DFT results

Formula	Space group	Case	Functional	Remark	Result
Cu$_2$Al$_3$	P$\bar{3}$m1	freestanding NW (wire axis ∥ [10$\bar{1}$0], D = 0.62 nm), periodic Al$_9$Cu$_6$ cell of 15 atoms, current parallel to the wire, at 300 K	r2SCAN	not checked against measurements; magnetic here, unlike the bulk, perhaps spuriously; another spin state competes	ballistic conductance 1.99 G₀; area-specific ballistic conductance G$_{bal}$/A 0.502 ×10¹⁵ S/m²; Sharvin conductance per unit area relative to the bulk value 0.899; relative conductivity σ/σ$_{bulk}$ (constant-τ approximation, same τ for both) 0.432; percentage of ballistic conductance from the spin channel that dominates transport 50 %
polar Pca2₁ phase of ZrO$_2$ with 6.25 cat.% Zn and 6.25 cat.% W	-	zero external stress, single Zr$_{28}$Zn$_2$W$_2$O$_{64}$ SQS cell, concerted ferroelectric switching by O migration across the cation layers via Pbcm	PBEsol	the same calculation in r2SCAN+rVV10 missed its lab check; real films switch at far lower fields	ideal coercive field from the steepest point of the switching energy profile, forward 13.6 MV/cm; theoretical intrinsic coercivity from the steepest slope of the polarization-reversal path, backward 12.6 MV/cm